1. surface reaction TaBr5(ads) + SiCl3(ads) → TaBr4(ads) + SiBrCl3(ads) on Si-terminated TaSi2(10-12): harmonic transition-state theory on RPBE//rev-vdW-DF2 (remark: the surface itself rearranges; the barrier may be far too high, as the path may not begin at the reactant's lowest pose; only an estimate, as no saddle converged) log10(k_f/s⁻¹) at 200 °C, per site at unit coverages 0.3, log10(k_f/s⁻¹) at 300 °C, per site at unit coverages 2.5, log10(k_f/s⁻¹) at 400 °C, per site at unit coverages 4.1, log10 k_b (s⁻¹ per site, unit coverages) at 300 °C 0.8
2. GaN:Zn (P6₃mc) with [Zn] = 9.2×10²⁰ cm⁻³ (2.08% of Ga sites), periodic array of neutral dopants, at the undoped r2SCAN lattice, no spin-orbit coupling: DFT-r2SCAN (remark: not checked against measurements) ratio of free-hole concentration to dopant concentration 1